{"formula": "LiPtIn", "sg": "P-6m2", "case": "neutral Pt vacancy", "xc": "r2SCAN", "change in total cell magnetization due to one vacancy [μB]": 0.00}
{"formula": "sulvanite-type Cu3VTe4", "sg": "#215", "case": "neutral tellurium vacancy (Vac_Te)", "xc": "r²SCAN+rVV10", "change in total cell magnetization due to one vacancy [μB]": 0.00}
{"formula": "LiSbSe2", "sg": "#62", "case": "neutral antimony vacancy (V_Sb)", "xc": "r²SCAN+rVV10", "change in total cell magnetization due to one vacancy [μB]": 1}
{"formula": "LiDyW2O8", "sg": "#13", "case": "neutral oxygen vacancy (V_O)", "xc": "r2SCAN", "remark": "4f moments left out", "change in total cell magnetization due to one vacancy [μB]": 0.00}
{"formula": "Ag2MoO4", "sg": "Fd-3m", "case": "neutral O vacancy", "xc": "HSE06", "change in total cell magnetization due to one vacancy [μB]": 0.00}
{"formula": "Ca2MnIr3", "sg": "#166", "case": "neutral manganese vacancy (V_Mn)", "xc": "r2SCAN", "change in total cell magnetization due to one vacancy [μB]": 1.15}
{"formula": "Co3Ga2Ge2", "sg": "R-3m", "case": "neutral Ga vacancy", "xc": "r²SCAN+rVV10", "change in total cell magnetization due to one vacancy [μB]": 0.00}
{"formula": "Mg3Au6In", "sg": "#11", "case": "neutral magnesium vacancy (V_Mg)", "xc": "r2SCAN", "change in total cell magnetization due to one vacancy [μB]": 0.00}
{"formula": "KGe2N3", "sg": "#36", "case": "neutral nitrogen vacancy (V_N)", "xc": "r2SCAN", "change in total cell magnetization due to one vacancy [μB]": 1}
{"formula": "MnPSe3", "sg": "#12", "case": "neutral manganese vacancy (V_Mn)", "xc": "r²SCAN+rVV10", "change in total cell magnetization due to one vacancy [μB]": 3.01}
{"formula": "Li2Ti3O7", "sg": "#11", "case": "neutral titanium vacancy (V_Ti)", "xc": "r2SCAN", "change in total cell magnetization due to one vacancy [μB]": 0.00}
{"formula": "KLaGeSe4", "sg": "P21", "case": "neutral Se vacancy", "xc": "r²SCAN+rVV10", "change in total cell magnetization due to one vacancy [μB]": 0.00}